First-principles data

When an unsupported 6-cation-layer (001) slab cleaved from ferroelectric o-ZrO2 (Pca21) ([001] polar axis, 1×2 in-plane cell, 2 × (OH⁻ added to the positive side, H⁺ to the negative side), 1 × Zr→Be substitution and 1 × O vacancy in each 53 Å² cell, dopants at mid-thickness) is calculated with r2SCAN+rVV10 (remark: not checked against measurements), the average effective coordination number (ECN) of beryllium atoms is 3.0, the average bond length around beryllium is 1.577 Å, the average Bader charge on the beryllium atoms is 1.73 e, the minimum distance between Be and the oxygen vacancy is 2.59 Å and the change in bond vectors far from the dopant atoms (mean) is 0.10 Å.